crystal, symmetry, functional, remark, result
Fe2Mg3Y2, "Cmmm, no. 65", r2SCAN, "With all its spins parallel, the crystal lies 10 meV per spin above this order in r2SCAN, which is far more than in the model. So its spins don't follow the model, and none of these values can be relied on", average spin moment per Fe atom including induced moments 1.77 μ_B
Pd2PtSn4, "R-3m, no. 166", r2SCAN, -, electric field gradient Vzz at Pd -4.69 ×10²¹ V/m²; EFG asymmetry parameter η at the Pd site 0.00; Pd quadrupolar coupling magnitude 74.8 MHz; highest Pd NQR frequency 22.4 MHz
Fr2I6U, "Fm-3m, no. 225", HSE06, -, calculated E_gap 2.6 eV
Br5GaRb4, "I4, no. 79", r²SCAN+rVV10, -, occupied Br 4p band centre relative to the VBM -1.63 eV